Compound; Case; Method; Remark; Result
amorphous SiO2 with 4.1 OH per nm²; reaction O-H* + Cu(dmap)2 → O-Cu(dmap)* + Hdmap (Cu(dmap)2 = bis(1-dimethylamino-2-propoxo)copper), 1.45 nm² cell; optB88-vdW//r²SCAN+rVV10; "not checked against measurements; one patch of a glass that a learned potential made; the slab has a lower form"; "ΔE, separated reactants → adsorbed products -1.97 eV; reaction energy from the separated reactants to the separated products -0.88 eV; energy of desorption of the volatile product 1.08 eV"
hydroxylated (-111) surface of monoclinic HfO2 with terminal and bridging OH coverages of 2.3 and 2.3 nm⁻², respectively; "reaction O-H* + Hf(NMe2)4 → O-Hf(NMe2)3* + HNMe2 (Hf(NMe2)4 = tetrakis(dimethylamido)hafnium) at a full inhibitor layer of aniline (bound by aniline + OH* → C6H6N* + H2O; 4.6 per nm²), less one molecule per cell,, slab cell with a surface area of 1.31 nm²"; r²SCAN+rVV10; not checked against measurements; reaction energy from the separated reactants to the separated products 1.30 eV